Q: What does HSE06 give for SnSi3O8 (space group Immm)?
A: The theoretical smallest direct gap is 5.673 eV.